Computed values

Compound; Space group; Case; Theory; Remark; Result
orthorhombic CoRu; Pmma, orthorhombic; double counting: fixed, bands: pbesol, kelvin: 600; PBEsol+DMFT at 600 K with a fixed double counting, paramagnetic, with an assumed rate for phonons; with mostly assumed scattering; "paramagnet's resistivity at 600 K by DMFT 25 μΩ cm; paramagnet's Seebeck coefficient at 600 K by DMFT 8 μV/K"
α-manganese monoarsenide; P63/mmc, hexagonal; -; r2SCAN+DMFT at 600 K with a fixed double counting, paramagnetic, with an assumed rate for phonons; -; "paramagnet's resistivity at 600 K by DMFT 181 μΩ cm; paramagnet's Seebeck coefficient at 600 K by DMFT -6 μV/K"
pyrochlore bismuth ruthenium oxide; -; double counting: fixed, bands: r2scan, kelvin: 600; r2SCAN+DMFT at 600 K with a fixed double counting, paramagnetic, with an assumed rate for phonons; -; paramagnet's resistivity at 600 K by DMFT 172 μΩ cm
cubic MnPtZn2; Fm-3m, cubic; double counting: following, bands: r2scan, kelvin: 600; r2SCAN+DMFT at 600 K, paramagnetic, with an assumed rate for phonons; -; "paramagnet's resistivity at 600 K by DMFT 94 μΩ cm; paramagnet's Seebeck coefficient at 600 K by DMFT 11 μV/K"
Y2Mn5Co12; R-3m; j: 1.1, double counting: fixed, bands: r2scan, kelvin: 600; r2SCAN+DMFT at 600 K with J = 1.1 eV and a fixed double counting, paramagnetic, with an assumed rate for phonons; -; "paramagnet's resistivity at 600 K by DMFT 126 μΩ cm; paramagnet's Seebeck coefficient at 600 K by DMFT 7 μV/K"
orthorhombic Mn4FeGe; Cmmm, orthorhombic; -; r2SCAN+DMFT at 600 K with a fixed double counting, paramagnetic, with an assumed rate for phonons; -; "paramagnet's resistivity at 600 K by DMFT 152 μΩ cm; paramagnet's Seebeck coefficient at 600 K by DMFT -8 μV/K"
hexagonal Nd2Fe12P7; P-6, hexagonal; j: 1.3, double counting: fixed, bands: r2scan, kelvin: 600; r2SCAN+DMFT at 600 K with J = 1.3 eV and a fixed double counting, paramagnetic, with an assumed rate for phonons; -; "paramagnet's resistivity at 600 K by DMFT 207 μΩ cm; paramagnet's Seebeck coefficient at 600 K by DMFT 8 μV/K"
Mn3Sn2; Pnma; -; r2SCAN+DMFT at 600 K with a fixed double counting, paramagnetic, with an assumed rate for phonons; -; "paramagnet's resistivity at 600 K by DMFT 237 μΩ cm; paramagnet's Seebeck coefficient at 600 K by DMFT 4 μV/K"
Mn3SnH; Pm-3m; j: 0.3, double counting: fixed, bands: r2scan, kelvin: 600; r2SCAN+DMFT at 600 K with J = 0.3 eV and a fixed double counting, paramagnetic, with an assumed rate for phonons; -; paramagnet's resistivity at 600 K by DMFT 89 μΩ cm
rhombohedral NaFe4As2; R-3m, rhombohedral; -; r2SCAN+DMFT at 600 K with a fixed double counting, paramagnetic, with an assumed rate for phonons; -; "paramagnet's resistivity at 600 K by DMFT 225 μΩ cm; paramagnet's Seebeck coefficient at 600 K by DMFT -7 μV/K"
Bi6Zn2Ru8O27; C2; double counting: fixed, bands: r2scan, kelvin: 600; r2SCAN+DMFT at 600 K with a fixed double counting, paramagnetic, with an assumed rate for phonons; -; paramagnet's resistivity at 600 K by DMFT 274 μΩ cm
L12 Fe3Ni; -; j: 1.15, double counting: fixed, bands: r2scan, kelvin: 600; r2SCAN+DMFT at 600 K with J = 1.15 eV and a fixed double counting, paramagnetic, with an assumed rate for phonons; -; "paramagnet's resistivity at 600 K by DMFT 102 μΩ cm; paramagnet's Seebeck coefficient at 600 K by DMFT -1 μV/K"
eta-Fe5Si3; -; -; r2SCAN+DMFT at 600 K with a fixed double counting, paramagnetic, with an assumed rate for phonons; -; paramagnet's resistivity at 600 K by DMFT 189 μΩ cm
cubic triiron aluminide; Fm-3m, cubic; u: 2.5, j: 0.1, double counting: fixed, bands: r2scan, kelvin: 600; r2SCAN+DMFT at 600 K with U = 2.5 eV, J = 0.1 eV and a fixed double counting, paramagnetic, with an assumed rate for phonons; with mostly assumed scattering; "paramagnet's resistivity at 600 K by DMFT 146 μΩ cm; paramagnet's Seebeck coefficient at 600 K by DMFT 10.9 μV/K"